Computed values

With r2SCAN molecular dynamics, we obtain for the recoil ejection of SiCl from the surface of α-cristobalite SiO₂ (101) face, 4.9 single silanols per square nanometre, after adding 0.6 HCl units per square nanometre (single 41.5 eV recoil event, entire SiCl fragment knocked perpendicularly away from the surface, initially held by 3 Si–O bonds with its Si atom 3.51 Å lower than the highest atom, lateral cell area 1.63 nm², 0 K) a force pulling the SiCl back (at 4.82 fs) of 9.49 eV/Å, a force pulling the SiCl back (at 9.72 fs) of 11.54 eV/Å, a force pulling the SiCl back (at 14.73 fs) of 8.38 eV/Å, a force pulling the SiCl back (at 20.75 fs) of 5.34 eV/Å, a force pulling the SiCl back (at 26.05 fs) of 3.12 eV/Å and a force pulling the SiCl back (at 32.43 fs) of 2.93 eV/Å.